Computed values

At the r2SCAN ΔSCF on HSE06 geometries level, a Hf atom (bonded to 7 O at 2.00 to 2.31 Å; 2.4 Å from the defect's centre; 1.4 Å into the amorphous HfO2 from the interface) at an O vacancy with added 2 H (charge +4; 0.5 Å into the amorphous InGaZn4O7 from the interface) in a stack of amorphous HfO2 on an amorphous InGaZn4O7 substrate (remark: atoms' shifts narrowly missed their lab check; one small model of the interface; includes a wider rearrangement of the stack; an unsure alignment; atoms move off their sites; the passivant doesn't stay bonded at the defect; the defect has rebonded away from its first site; the frozen core made Hf's shifts 21% too large in test molecules) shows a Hf 4f core-level shift (CLS) referenced to the same atom in the defect-free cell of 0.62 eV.